{"compound": "wurtzite-type AlN with magnesium substituted on 16.7% and tantalum on 8.33% of the cation sites", "system": "(0001) film, biaxial strain ε = +2%, one quasi-random cation arrangement in an Al36Mg8Ta4N48 cell", "method": "DFT (r2SCAN)", "remark": "the same calculation in r2SCAN+rVV10 missed its lab check", "electromechanical coupling kt² [%]": 19.1}
{"compound": "hydrogen interstitial close to the amorphous Al2O3/amorphous InGa3Zn2O8 interface", "system": "within amorphous InGa3Zn2O8, 5.5 Å off interface 2, attached to 1 O in charge state q = +1, to 2 Ga in charge state q = -1", "method": "TASK", "remark": "one site in one model; one charge is only metastable; the same calculation in HSE06 missed its lab check", "transition level above valence band of amorphous InGa3Zn2O8 (+1/0) [eV]": 4.88}
{"compound": "Br loss from TiBr3* to give TiBr2* and Br* on the Si-terminated (210) facet of TiSi (axis convention b < c < a)", "method": "r²SCAN+rVV10//rev-vdW-DF2", "remark": "the same calculation in rev-vdW-DF2 missed its lab check", "activation barrier from the adsorbed reactant [eV]": 0.59}
{"compound": "Re at the Σ5 (210)/[001] symmetric tilt GB in body-centred cubic Mo", "system": "one segregated atom for every 0.89 nm² of boundary", "method": "DFT (r2SCAN)", "remark": "not checked against measurements", "free-surface segregation energy from a substitutional site in bulk Mo (negative if bound) (solute left where the cleavage finds it) [eV]": 0.00}
{"compound": "the gas-phase dissociative ionization e⁻ + SiFI3 → SiI3⁺ + F + 2 e⁻", "method": "r²SCAN-D4//ωB97X-D3(BJ)", "remark": "not checked against measurements", "thermochemical threshold energy at 0 K [eV]": 13.28}
{"compound": "CH3N(C)CH2/Rh(111)", "method": "r²SCAN+rVV10//rev-vdW-DF2", "remark": "the same calculation in rev-vdW-DF2 missed its lab check; the slab's lower magnetic state isn't used", "formation energy (against CH4(g), NH3(g) and H2(g)) [eV]": 3.06}
{"compound": "fluorine-doped SnO2 (P42/mnm) with [F_O] = 8.6×10²⁰ cm⁻³ (1.56% of that sublattice)", "system": "without spin-orbit coupling, periodic arrangement of neutral dopant atoms, undoped bulk r2SCAN cell dimensions", "method": "TASK on r²SCAN geometries", "remark": "the same calculation in HSE06 missed its lab check", "optical effective mass along c (undoped host with as many electrons in rigid bands) [m_e]": 0.343, "optical effective mass perpendicular to c (undoped host with as many electrons in rigid bands) [m_e]": 0.415}
{"compound": "surface reaction TaI5* + H* → TaI4* + HI* on the Si-terminated TaSi2(10-12) surface", "method": "harmonic transition-state theory on RPBE//rev-vdW-DF2", "remark": "the barrier may be far too high, as the path may not begin at the reactant's lowest pose; only an estimate, as no saddle converged", "log10 of the forward rate constant in s⁻¹ (200 °C, per site at unit coverages)": -10.3, "log10 of the forward rate constant in s⁻¹ (300 °C, per site at unit coverages)": -6.1, "log10 of the forward rate constant in s⁻¹ (400 °C, per site at unit coverages)": -3.2, "log10 of the backward rate constant in s⁻¹ (300 °C, per site at unit coverages)": -6.8}
{"compound": "gas-phase dissociation Hf(OtBu)2 → Hf(OtBu) + OtBu", "method": "ωB97M-V//ωB97X-D3(BJ)", "remark": "not checked against measurements", "bond dissociation energy at 0 K [eV]": 5.29}
{"compound": "reaction SiN(CH3)2* + H* → HN(CH3)2* + Si* on Mo/Si-terminated tetragonal MoSi2(110)", "method": "harmonic transition-state theory on r²SCAN+rVV10//rev-vdW-DF2", "remark": "the same calculation in rev-vdW-DF2 missed its lab check on barriers", "log10 of the forward rate constant in s⁻¹ (200 °C, per site at unit coverages)": -1.7, "log10 of the forward rate constant in s⁻¹ (300 °C, per site at unit coverages)": 0.9, "log10 of the forward rate constant in s⁻¹ (400 °C, per site at unit coverages)": 2.7, "log10 of the backward rate constant in s⁻¹ (300 °C, per site at unit coverages)": -1.1}
{"compound": "nitrided GeO2 film on the Ge(001) substrate", "system": "mean line of the regular Ge atoms inside the amorphous GeO2 in a stack", "method": "HSE06 ΔSCF", "remark": "one small model of the interface; includes this model's interface dipole", "core-level Ge 2p binding-energy shift (relative to the mean line inside the Ge) [eV]": 2.38}
{"compound": "Ta(NMe2)5 adsorbed on amorphous InGaZnO4 with 6.9 OH per nm²", "system": "coverage 0.86 per nm², reacted: TaC10H31N5 (with H from the surface, on Ga and O)", "method": "RPBE-D3//r²SCAN+rVV10", "remark": "not checked against measurements; one small patch, and a learned potential made the glass; the surface is metastable, as it has a lower form; other products may be lower", "reactive adsorption energy from the gas (negative if exothermic) [eV]": -1.92}
{"compound": "amorphous oxide with a metal composition of In:Ga:Zn = 1:1:2", "system": "O atom (bonded to 2 In and 2 Zn at 1.93 to 2.24 Å), pristine, quenched model 5", "method": "r²SCAN with semicore states", "remark": "such values missed their lab check; a learned potential made the glass", "quadrupole coupling C_Q of ¹⁷O [MHz]": 2.27}
{"compound": "gold (Au)", "space_group": "Fm-3m, No. 225", "system": "molybdenum replacing gold at the intrinsic stacking fault on the (111) plane", "method": "DFT (r2SCAN)", "remark": "not checked against measurements", "segregation energy (on the site nearest the fault plane, negative if bound) [eV]": 0.077, "segregation energy (on the lowest site near the fault, negative if bound) [eV]": 0.007}
{"compound": "bare Si0.5Ge0.5(100) in the p(2×2) buckled-dimer reconstruction", "system": "surface Si atom (bonded to 3 Ge, and to C of the adsorbate; 0.4 Å below the adsorbate-free surface's top heavy atom) beside reacted AlEt3 (split into C4H10Al (on Ge) and C2H5 (on Si)), at a coverage of 0.82/nm²", "method": "HSE06 ΔSCF on r²SCAN+rVV10 geometries", "remark": "its lab check passed, but had no case like this; one random arrangement of the alloy; other products may be lower", "core-level Si 2p3/2 binding energy (from the vacuum level of the adsorbate-free surface, calibrated to one measured line) [eV]": 104.23, "core-level Si 2p3/2 binding-energy shift (relative to the substrate's own line) [eV]": 0.00}
{"compound": "loss of H⁺ from [TeOF3(OH)2]⁻ to give [TeO2F3(OH)]²⁻ in aqueous solution", "method": "PBE0-D3(BJ)/SMD//B3LYP-D4 with no outer waters and a literature proton hydration energy", "remark": "the same calculation in ωB97M-V/SMD missed its lab check; the method's mean absolute error on like measurements is 4.1 log units", "pKa at 25 °C": 10.7}
{"compound": "gas-phase reaction WO2Cl2 + HI → WO2ClI + HCl", "method": "ωB97X-D3(BJ)", "W-Cl distance (reacting bond in the first reactant) [Å]": 2.25, "W-Cl Mayer bond order (reacting bond in the first reactant)": 1.09, "Hirshfeld charge on the W in the first reactant [e]": 0.78, "H-I distance (reacting bond in the second reactant) [Å]": 1.61, "H-I Mayer bond order (reacting bond in the second reactant)": 0.99}
{"compound": "hydroxylated m-ZrO2(-111) with 4.5 bridging OH/nm²", "system": "MoO2Cl2 adsorbed on a full inhibitor layer of aniline (bound by aniline + OH* → C6H6N* + H2O; 2.3 per nm²), supercell area of 1.33 nm²", "method": "transition-state theory on r²SCAN+rVV10", "remark": "not checked against measurements; with estimated vibrations", "Arrhenius activation energy of molecular desorption (400 °C) [eV]": 2.14, "log10 of the prefactor of molecular desorption in s⁻¹ (400 °C)": 18.7, "log10 of the rate constant of molecular desorption in s⁻¹ (250 °C)": -1.9, "log10 of the rate constant of molecular desorption in s⁻¹ (400 °C)": 2.7, "log10 of the rate constant of molecular desorption in s⁻¹ (550 °C)": 5.6}
{"compound": "hydroxylated monoclinic HfO2(-111), with 2.3 terminal OH and 2.3 bridging OH per nm²", "system": "band of the skeletal bend at Hf bonded to F and six O (mixed with the skeletal bend at W bonded to five F and two O; the 2nd highest in wavenumber of 4 such; one mode per cell) at the reacting site after the step O-H* + WF6 → O-WF5* + HF, 1.3 nm² cell", "method": "rev-vdW-DF2", "remark": "such values missed their lab check in r2SCAN+rVV10; the product may have lower forms", "harmonic wavenumber [cm-1]": 554}
{"compound": "bare WC(0001), ending in W", "system": "reaction SiMe3(NMe2) → SiC4H12N* + CH3* (SiMe3(NMe2) = (dimethylamino)trimethylsilane), 0.88 nm² cell", "method": "rev-vdW-DF2//r²SCAN+rVV10", "remark": "not checked against measurements", "reaction energy (from the separated reactants to the adsorbed products, with the surface annealed) [eV]": -2.81}
{"compound": "adsorbate-free Cu(111)", "system": "C atom (bonded to H, 2 C and Mg; one of 4 alike) of intact adsorbed MgCp2, at a coverage of 1.14/nm²", "method": "r²SCAN ΔSCF on r²SCAN+rVV10 geometries", "remark": "its lab check passed, but had no case like this; partly dissociated, with a bond stretched by over 18%; at best metastable, as a reacted form is lower", "core-level C 1s binding energy (from the Fermi level, calibrated to one measured line) [eV]": 284.07}
{"compound": "bare RuAl(110)", "system": "surface Ru atom (bonded to H, 6 Al and 4 Ru; level with the adsorbate-free surface's top heavy atom) beside reacted HCl (split into Cl (on Al and Ru) and H (on Ru)), coverage 1.00 per nm²", "method": "RPBE ΔSCF on r²SCAN+rVV10 geometries", "remark": "its lab check passed, but had no case like this; other products may be lower", "core-level Ru 3d5/2 binding-energy shift (relative to the substrate's own line) [eV]": -0.07}
{"compound": "RuF(ads) → Ru(ads) + F(ads) on N-covered Ru(0001) (5.9 N atoms/nm²)", "system": "A = 1.02 nm²", "method": "RPBE//rev-vdW-DF2", "remark": "this method puts whole depositions too far uphill", "reaction energy (each species adsorbed separately) [eV]": 0.89}
{"compound": "polar orthorhombic HfO2 doped with 25% Zr (cation-site basis), dopant-ordered by filling adjacent cation planes perpendicular to the Pca2_1 c axis in turn", "system": "no applied stress or strain, modeled with a Hf24Zr8O64 cell", "method": "DFT (LDA)", "remark": "not checked against measurements", "Hill bulk modulus [GPa]": 236, "Hill shear modulus [GPa]": 118}
{"compound": "isolated Ag atom on substrate-free 1T-PtS2 single layer with a cross-layer S vacancy pair on nearest-neighbour top and bottom sites", "method": "HSE06+rVV10 on r²SCAN+rVV10 geometries", "remark": "the same calculation in r2SCAN+rVV10 missed its lab check; the empty opening is metastable", "binding energy (at its deepest site, against the free atom, positive if bound) [eV]": 3.12, "energy relative to the free atom (at the transition state for passing through) [eV]": -1.12, "energy relative to an adatom on the pristine sheet (at its deepest site) [eV]": -1.92, "energy relative to an adatom on the pristine sheet (at the transition state for passing through) [eV]": 0.08}
{"compound": "gas-phase abstraction pathway from MoO2F2 + CH3 to MoO2F + CH3F", "method": "r²SCAN-D4//ωB97X-D3(BJ)", "remark": "the same calculation in ωB97M-V missed its lab check on activation energies; the saddle lies below the separated products", "activation enthalpy at 298 K (from separated reactants, doublet path) [kJ/mol]": 85.6}
{"compound": "Rh3ScC", "space_group": "Pm-3m, No. 221", "system": "at the r2SCAN equilibrium geometry", "method": "DFT (r2SCAN)", "remark": "its Fermi surface is small, so slight doping could change this greatly", "ballistic conductance per area (across the (001) plane) [×10¹⁵ S/m²]": 0.0455, "ballistic conductance per area (across the (110) plane) [×10¹⁵ S/m²]": 0.0414, "ballistic conductance per area (across the (111) plane) [×10¹⁵ S/m²]": 0.0414}
{"compound": "N-terminated rock-salt TiN(111) barrier layer of 11 atomic planes between fcc Cu(111) leads", "system": "written from the bottom layer up, lattice-matched with 13:9:13 surface cells, strains up to 1%, close-packed rows misoriented by 14° at the lower interface and 14° at the upper, upper lead in the same crystal orientation as the lower", "method": "DFT (PBEsol)", "remark": "the same calculation in r2SCAN missed its lab check; an idealized interface", "work of adhesion (between the TiN and the upper Cu) [J/m²]": 2.18}
{"compound": "initially bare AlN(10-10), after replacing 3.2 N per nm² by 3 Cl each", "system": "reaction N(surface) + 3/2 Cl2(g) → 3 Cl(surface) + 1/2 N2(g), cell area 0.93 nm²", "method": "HSE06//r²SCAN+rVV10", "remark": "not checked against measurements", "mean reaction energy (from zero up to this coverage) [eV]": -5.59}
{"compound": "gaseous Sn(OH)", "system": "name: hydroxotin", "method": "ωB97X-D3(BJ)", "Hirshfeld charge on the Sn atom [e]": 0.25, "Hirshfeld charge on the hydroxo ligand [e]": -0.25, "Hirshfeld spin population on the Sn atom": 0.94, "Hirshfeld spin population on the hydroxo ligand": 0.05}
{"compound": "a Ga dangling bond (backed by two As and one O) near the interface of Al2O3 on Ga-terminated GaAs(001)", "system": "0.7 Å into the GaAs from interface 1, the upper cation-terminated (001) face of GaAs against Al2O3", "method": "hybrid DFT (HSE06)", "remark": "one site in one model", "net spin moment (charge state +1) [μB]": 0.00, "length of the Ga atom's shortest bond, to O (charge state +1) [Å]": 1.853, "intrinsic atomic orbital (IAO) charge of the Ga atom (charge state +1) [e]": 0.59}
{"compound": "gas-phase reaction RuI2 → RuI + I", "method": "a collision-limit estimate on PBE0-D3(BJ)", "remark": "not checked against measurements; spin-orbit coupling is treated only roughly", "log10 of an upper bound on the high-pressure rate constant in s⁻¹ (200 °C)": -13.6, "log10 of an upper bound on the high-pressure rate constant in s⁻¹ (300 °C)": -8.4, "log10 of an upper bound on the high-pressure rate constant in s⁻¹ (400 °C)": -4.7}